* wurtzite GaN (P63mc), Hg on Ga's site, charge 0, spin 1/2, about Cs symmetry, nucleus: N with 3 Ga at 1.94 to 1.95 Å and 1 Hg at 2.32 Å, with the most spin: hybrid DFT (HSE06) ¹⁴N HFC principal value A_ii (lowest in magnitude) -4.75 MHz, ¹⁴N HFC principal value A_ii (second largest in magnitude) -4.79 MHz, largest-magnitude principal value of the ¹⁴N hyperfine tensor 80.7 MHz, core-polarization contribution to the ¹⁴N isotropic hyperfine coupling constant -29.2 MHz
* wurtzite AlN (P63mc), Hf on Al's site next to S on N's site, charge 0, spin 1, about C3v symmetry, nucleus: N with 4 Al at 1.93 to 1.96 Å and 1 Hf at 2.45 Å, 2.45 Å from the atom with the most spin: hybrid DFT (HSE06) ¹⁴N HFC principal value A_ii (lowest in magnitude) -0.80 MHz, ¹⁴N HFC principal value A_ii (second largest in magnitude) -0.80 MHz, largest-magnitude principal value of the ¹⁴N hyperfine tensor -2.49 MHz, core-polarization contribution to the ¹⁴N isotropic hyperfine coupling constant -0.35 MHz